Simulation summary

HfZr3O8 (P-4m2, #115), +3% biaxial strain in the (001) plane by MACE-MPA-0+D3(BJ) (machine-learned potential) -> strain energy 33.12 meV per atom, half-trace of the in-plane stress tensor (compression negative) 14.89 GPa
In2AlAsSb2 (Imm2, #44), +2.4% biaxial strain in the (100) plane by PBE+D4 -> strain energy 10.28 meV per atom, half-trace of the in-plane stress tensor (compression negative) 2.212 GPa
PbSi4C5 (I-4, #82) by GLLB-SC -> computed minimum direct band gap 3.716 eV
CdZnS2 (P3m1, #156), +2% uniaxial strain along [0001] by PBE -> computed minimum direct band gap 1.345 eV
cubic BaZrO3 (Pm-3m), +2.4% biaxial strain in the (110) plane by PBE0@PBE -> computed E_gap 5.41 eV [experimental value: unstrained BaZrO3 (cubic perovskite, Pm-3m): band gap = 5.3 eV]
BiIn2SbTe6, freestanding sheet, +2% uniaxial strain along a shortest lattice vector by HSEsol (remark: doubtful: the step to a band edge, which was taken from another method's bands, may not hold here) -> computed minimum direct band gap 0.373 eV
La2FeAlO6 (I4/m, #87) by PBE (remark: doubtful: the run may have ended in a false, metastable or unconverged electronic or spin state) -> E_form -2.78 eV atom⁻¹
Ba2RuTaO6 (Fm-3m, #225), +2% uniaxial strain along [001] by PET-OMat-S (machine-learned potential) -> atomic volume 13.8 Å³ per atom
Pb2SnRuO6 (P4/mmm, #123), at 9 GPa by PBEsol -> a-axis length 3.910 Å, unit cell dimension c 8.021 Å, theoretical density 9.886 g/cm^3, nearest-neighbor distance averaged over all atoms 2.120 Å, average of the 6 shortest interatomic distances from the Ru site 1.959 Å
BaB2S4 (Cc, #9), -1.2% biaxial strain in the (100) plane by HSE06@PBE -> computed minimum direct band gap 3.738 eV
Pb2ZrTiO6 (lead zirconate titanate 50/50) (Amm2, #38) by PBEsol -> E_form -2.48 eV atom⁻¹
CoNiSi4 (Imma, #74) by PBEsol (remark: doubtful: it includes the strain energy of another functional's geometry) -> energy relative to the ordered R-3m structure -1.732 meV per atom